Simulation summary

hybrid DFT (HSE06) run on monoclinic hafnium(IV) oxide [P21/c], C_O-H_i complex, charge 0, spin 1/2, on the O site with 3 Hf at a mean 2.08 Å, about C1 symmetry, nucleus: O with 4 Hf at 2.15 to 2.26 Å, 2.86 Å from the atom with the most spin (remark: this charge is never the stable one) finished: principal ¹⁷O hyperfine value (smallest in size) = -9.11 MHz, principal ¹⁷O hyperfine value (middle in size) = -9.13 MHz, principal ¹⁷O hyperfine value (largest in size) = -22.8 MHz, core-polarization part of the isotropic ¹⁷O hyperfine coupling = 3.44 MHz
hybrid DFT (HSE06) run on α-quartz silicon(IV) oxide, Ga_Si-H_i complex, charge -1, spin 1/2, about C1 symmetry, nucleus: O with 2 Si at 1.60 Å, 2.89 Å from the atom with the most spin (remark: this charge is never the stable one) finished: principal ¹⁷O hyperfine value (smallest in size) = -69.1 MHz, principal ¹⁷O hyperfine value (middle in size) = -69.4 MHz, principal ¹⁷O hyperfine value (largest in size) = -92.2 MHz, core-polarization part of the isotropic ¹⁷O hyperfine coupling = 4.81 MHz